DFT results

r2SCAN, by a search for non-collinear orders gives SrCaMn2O2S2 (space group P3m1) a total magnetization from a noncollinear calculation of 0.00 μB per formula unit. r2SCAN, by a search for non-collinear orders predicts that MnInGaS4 (space group P3m1) has a total magnetization from a noncollinear calculation of 0.00 μB per formula unit.